[r2SCAN meta-GGA] tetragonal Sr4CaS5 (space group #139) (remark: doubtful): conduction-band effective mass = 0.42 m₀
[HSE06 hybrid DFT] orthorhombic KZnAuSe2 (space group #67): conduction-band effective mass = 0.33 m₀
[LAK] Cd4SnSiO8 (space group P2/m): conduction-band effective mass = 0.22 m₀
[AM05] cubic LiTiPdGa (space group #216): conduction-band effective mass = 2.42 m₀
[r2SCAN meta-GGA] tetragonal CuAlI4 (space group #82): conduction-band effective mass = 0.43 m₀
[r2SCAN meta-GGA] trigonal GaAl7P8 (space group #156): conduction-band effective mass = 0.38 m₀
[revTPSS] tetragonal MgAs2 (space group #98): conduction-band effective mass = 0.14 m₀
[r2SCAN meta-GGA] KLi2SbS4 (space group I-42m): conduction-band effective mass = 0.71 m₀
[DFT (PBEsol)] monoclinic BiSbTe3 (space group #10) (remark: doubtful: the gap is so narrow that the bands may be inverted): conduction-band effective mass = 0.09 m₀
[r2SCAN meta-GGA] monoclinic Mg3ZnSeTe3 (space group #8): conduction-band effective mass = 0.19 m₀
[DFT (PBEsol)] NaAgF2 (space group P21/m): conduction-band effective mass = 0.58 m₀
[r²SCAN+D3(BJ)] trigonal Hf2ZrS4Se2 (space group #156): conduction-band effective mass = 0.61 m₀
[TASK] Al4Se3S3 (space group Cm) (remark: doubtful): conduction-band effective mass = 0.43 m₀
[r²SCAN+rVV10] rhombohedral Ga4AlN5 (space group #160): conduction-band effective mass = 0.20 m₀
[HSE06 hybrid DFT] stannite Ag2ZnGeS4: conduction-band effective mass = 0.20 m₀
[DFT (PBEsol)] InAuZrCl6 (space group P3m1): conduction-band effective mass = 0.64 m₀
[DFT (PBEsol)] tetragonal AgAl3As2Te2 (space group #115): conduction-band effective mass = 0.38 m₀
[HSE06 hybrid DFT] Ca4SrO5 (space group I4/m) (remark: doubtful): conduction-band effective mass = 0.54 m₀
[r2SCAN meta-GGA] trigonal CsKPbF6 (space group #156): conduction-band effective mass = 1.00 m₀
[r2SCAN meta-GGA] hexagonal NaCaLuH6 (space group #174): conduction-band effective mass = 1.03 m₀
[DFT (PBEsol)] orthorhombic SrCaZnBiAs (space group #36) (remark: doubtful: the gap is so narrow that the bands may be inverted): conduction-band effective mass = 0.05 m₀
[r²SCAN+D3(BJ)] Ge4As3PSe4 (space group P1) (remark: doubtful): conduction-band effective mass = 0.57 m₀
[r2SCAN meta-GGA] tetragonal YHf2NbO8 (space group #82): conduction-band effective mass = 2.20 m₀
[r²SCAN+D3(BJ)] ZnCd3At8 (space group P-3m1): conduction-band effective mass = 0.14 m₀